Simulation summary

Q: What does r2SCAN give for NaPtGa₂ [R3̄m, rhombohedral]?
A: The net magnetic moment is 0.00 μB/atom.